{"compound": "single Mg atom adsorbed at a close-packed step of Au(100)", "method": "GGA-PBEsol", "remark": "the same calculation in r2SCAN+rVV10 missed its lab check on barriers", "E_a for hopping on the upper terrace [eV]": 0.688, "E_a for hopping along the step foot [eV]": 0.443, "activation energy for hopping down over the step edge, starting at the upper edge [eV]": 0.899, "Ehrlich–Schwöbel barrier via hopping (saddle-point energy at the step minus that on the terrace) [eV]": 0.285, "step-down diffusion barrier via atomic exchange, relative to the upper-edge site [eV]": 0.393, "ΔE_ES for the exchange mechanism, E_TS(descent) − E_TS(terrace) [eV]": -0.221}
{"compound": "isolated Au adatom on Pd(111) at an A step (square microfacet)", "method": "RPBE", "remark": "the same calculation in r2SCAN+rVV10 missed its lab check on barriers; the slab's magnetism may be an artefact", "E_a for hopping on the upper terrace [eV]": 0.104, "E_a for hopping along the step foot [eV]": 0.333, "activation energy for hopping down over the step edge, starting at the upper edge [eV]": 0.280, "Ehrlich–Schwöbel barrier via hopping (saddle-point energy at the step minus that on the terrace) [eV]": 0.130, "step-down diffusion barrier via atomic exchange, relative to the upper-edge site [eV]": 0.488, "ΔE_ES for the exchange mechanism, E_TS(descent) − E_TS(terrace) [eV]": 0.338}